DFT results

| crystal | system | method | remark | result |
|---|---|---|---|---|
| Bi-doped Si3Ge (P-4m2, 3.12% of Ge sites substituted, 3.8×10²⁰ cm⁻³) | ordered alloy, periodic array of neutral dopants, at the undoped r2SCAN lattice, no spin-orbit coupling | r²SCAN | not checked against measurements | Fermi level above the conduction band edge (undoped host with as many electrons in rigid bands) 0.299 eV; density of states at the Fermi level (undoped host with as many electrons in rigid bands) 3.1e+21 per eV per cm³ |
| SrTiO3 in the cubic Pm-3m structure with 4.17% of the O atoms replaced by F (2.1×10²¹ cm⁻³) | periodic array of neutral dopants, at the undoped r2SCAN lattice, no spin-orbit coupling | HSE06 on r2SCAN geometries | not checked against measurements; forms that distort the whole host were lower | Fermi level above the conduction band edge 0.244 eV |
| GaN (space group P63mc) doped with 2.7×10²¹ cm⁻³ Zr (6.25% of the Ga sublattice) | periodic array of neutral dopants, at the undoped r2SCAN lattice, no spin-orbit coupling | HSE06 on r2SCAN geometries | not checked against measurements; dopant states pin the Fermi level, so the carrier count is an estimate | Fermi level above the conduction band edge 1.595 eV |
| InAlP2 (P-4m2) with Se on 3.12% of the P sites (6.8×10²⁰ cm⁻³) | ordered alloy, periodic array of neutral dopants, at the undoped r2SCAN lattice, no spin-orbit coupling | LAK on r2SCAN geometries | not checked against measurements; the sampled k-points may miss some valleys | Fermi level above the conduction band edge 0.239 eV |
| In2O3 (Ia-3) with I on 4.17% of the O sites (1.9×10²¹ cm⁻³) | periodic array of neutral dopants, at the undoped r2SCAN lattice, no spin-orbit coupling | TASK on r2SCAN geometries | not checked against measurements | Fermi level above the conduction band edge (undoped host with as many electrons in jellium) 1.611 eV |
| BN in the cubic F-43m structure with 6.25% of the N atoms replaced by Se (5.3×10²¹ cm⁻³) | periodic array of neutral dopants, at the undoped r2SCAN lattice, no spin-orbit coupling | LAK on r2SCAN geometries | not checked against measurements; the Fermi level is uncertain | Fermi level above the conduction band edge 0.931 eV |
| bromine-doped ZnTe (F-43m) with a dopant concentration of 5.6×10²⁰ atoms/cm³ (3.12% of the tellurium replaced) | periodic array of neutral dopants, at the undoped r2SCAN+rVV10 lattice, no spin-orbit coupling | TASK on r2SCAN geometries | not checked against measurements; the sampled k-points may miss some valleys | Fermi level above the conduction band edge (undoped host with as many electrons in jellium) 0.476 eV |
| InGaZnO4 (space group R3m) with 4% Zr substitution on the Zn sublattice (4.9×10²⁰ cm⁻³) | crystal with Ga and Zn in separate layers, periodic array of neutral dopants, at the undoped r2SCAN lattice, no spin-orbit coupling | TASK on r2SCAN geometries | not checked against measurements | Fermi level above the conduction band edge 1.039 eV |
| S-doped GaAlAs2 (P-4m2, 1.56% of As sites substituted, 3.4×10²⁰ cm⁻³) | ordered alloy, periodic array of neutral dopants, at the undoped r2SCAN lattice, no spin-orbit coupling | r²SCAN | not checked against measurements; the sampled k-points may miss some valleys | Fermi level above the conduction band edge (undoped host with as many electrons in jellium) 0.355 eV |
| P6_3mc InN with a substitutional Sn_In concentration of 4.5×10²⁰ cm⁻³ (1.39% of In sites) | periodic array of neutral dopants, at the undoped r2SCAN lattice, no spin-orbit coupling | LAK on r2SCAN geometries | not checked against measurements | Fermi level above the conduction band edge 1.179 eV |
| orthorhombic Pmc2₁ MgZnO2 with Ce at 1.3×10²¹ cm⁻³ on 6.25% of Mg sites | ordered alloy, periodic array of neutral dopants, at the undoped r2SCAN lattice, no spin-orbit coupling | HSE06 on r2SCAN geometries | not checked against measurements | Fermi level above the conduction band edge (undoped host with as many electrons in rigid bands) 1.103 eV; density of states at the Fermi level (undoped host with as many electrons in rigid bands) 2.2e+21 per eV per cm³ |
| antimony-doped GeO2 in the rutile (P42/mnm) structure (Sb on 6.25% of Ge sites, 2.2×10²¹ Sb atoms per cm³) | periodic array of neutral dopants, at the undoped r2SCAN lattice, no spin-orbit coupling | TASK on r2SCAN geometries | not checked against measurements | Fermi level above the conduction band edge (undoped host with as many electrons in rigid bands) 1.492 eV; density of states at the Fermi level (undoped host with as many electrons in rigid bands) 3e+21 per eV per cm³ |
| Ia-3 In2O3 containing 1.9×10²¹ Ce atoms/cm³ in place of 6.25% of the In atoms | periodic array of neutral dopants, site beside 6 O, at the undoped r2SCAN lattice, site symmetry 2, no spin-orbit coupling | LAK on r2SCAN geometries | not checked against measurements; another form is close in energy, and other methods may prefer it; dopant states pin the Fermi level, so the carrier count is an estimate | Fermi level above the conduction band edge (undoped host with as many electrons in rigid bands) 0.928 eV; density of states at the Fermi level (undoped host with as many electrons in rigid bands) 1.2e+21 per eV per cm³ |
| GaP (F-43m) with Te on 3.12% of the P sites (7.7×10²⁰ cm⁻³) | periodic array of neutral dopants, at the undoped r2SCAN lattice, no spin-orbit coupling | HSE06 on r2SCAN geometries | not checked against measurements | Fermi level above the conduction band edge (undoped host with as many electrons in rigid bands) 0.228 eV; density of states at the Fermi level (undoped host with as many electrons in rigid bands) 5.3e+21 per eV per cm³ |
| MgZnO2:Nb (Pmc2₁, No. 26) with Nb substituting for 3.12% of the Zn (6.6×10²⁰ cm⁻³) | ordered alloy, periodic array of neutral dopants, at the undoped r2SCAN lattice, no spin-orbit coupling | r²SCAN | not checked against measurements | Fermi level above the conduction band edge 0.733 eV |
| carbon-doped BP (F-43m) with a dopant concentration of 6.7×10²⁰ atoms/cm³ (1.56% of the boron replaced) | periodic array of neutral dopants, at the undoped r2SCAN lattice, no spin-orbit coupling | TASK on r2SCAN geometries | not checked against measurements | Fermi level above the conduction band edge (undoped host with as many electrons in rigid bands) 0.199 eV; density of states at the Fermi level (undoped host with as many electrons in rigid bands) 4.9e+21 per eV per cm³ |
| Bi-doped Si3Ge (P-4m2, 1.56% of Ge sites substituted, 1.9×10²⁰ cm⁻³) | ordered alloy, periodic array of neutral dopants, at the undoped r2SCAN lattice, no spin-orbit coupling | r²SCAN | not checked against measurements; the sampled k-points may miss some valleys | Fermi level above the conduction band edge (undoped host with as many electrons in jellium) 0.225 eV |
| InGaZnO4 (space group R3m) with 4% Si substitution on the Zn sublattice (4.9×10²⁰ cm⁻³) | crystal with Ga and Zn in separate layers, periodic array of neutral dopants, at the undoped r2SCAN lattice, site symmetry m, no spin-orbit coupling | TASK on r2SCAN geometries | not checked against measurements | Fermi level above the conduction band edge (undoped host with as many electrons in rigid bands) 1.051 eV; density of states at the Fermi level (undoped host with as many electrons in rigid bands) 1.7e+21 per eV per cm³ |
| fluorine-doped GeO2 in the rutile (P42/mnm) structure (F on 3.12% of O sites, 2.2×10²¹ F atoms per cm³) | periodic array of neutral dopants, at the undoped r2SCAN lattice, no spin-orbit coupling | r²SCAN | not checked against measurements | Fermi level above the conduction band edge (undoped host with as many electrons in rigid bands) 1.567 eV; density of states at the Fermi level (undoped host with as many electrons in rigid bands) 3e+21 per eV per cm³ |
| selenium-doped AlAs (F-43m) with a dopant concentration of 6.8×10²⁰ atoms/cm³ (3.12% of the arsenic replaced) | periodic array of neutral dopants, at the undoped r2SCAN lattice, no spin-orbit coupling | TASK on r2SCAN geometries | not checked against measurements | Fermi level above the conduction band edge (undoped host with as many electrons in jellium) 0.357 eV |
| arsenic-doped diamond (Fd-3m, 0.781% of C sites substituted, 1.4×10²¹ cm⁻³) | periodic array of neutral dopants, at the undoped r2SCAN lattice, no spin-orbit coupling | LAK on r2SCAN geometries | not checked against measurements | Fermi level above the conduction band edge 0.268 eV |
| ZnO (P63mc) with Mo on 1.39% of the Zn sites (5.9×10²⁰ cm⁻³) | periodic array of neutral dopants, at the undoped r2SCAN lattice, site symmetry 3m, no spin-orbit coupling | LAK on r2SCAN geometries | not checked against measurements; the Fermi level is uncertain | Fermi level above the conduction band edge 1.162 eV |
| Si3Ge (space group P-4m2) with substitutional P occupying 1.04% of the Si sublattice (3.8×10²⁰ atoms/cm³) | ordered alloy, periodic array of neutral dopants, site beside 4 Si, at the undoped r2SCAN lattice, site symmetry -42m, no spin-orbit coupling | LAK on r2SCAN geometries | not checked against measurements; another form is close in energy, and other methods may prefer it | Fermi level above the conduction band edge (undoped host with as many electrons in rigid bands) 0.268 eV; density of states at the Fermi level (undoped host with as many electrons in rigid bands) 3.2e+21 per eV per cm³ |
| GaAlAs2 (P-4m2) with Si on 12.5% of the Ga sites (1.4×10²¹ cm⁻³) | ordered alloy, periodic array of neutral dopants, at the undoped r2SCAN lattice, no spin-orbit coupling | LAK on r2SCAN geometries | not checked against measurements; the sampled k-points may miss some valleys | Fermi level above the conduction band edge (undoped host with as many electrons in jellium) 0.496 eV |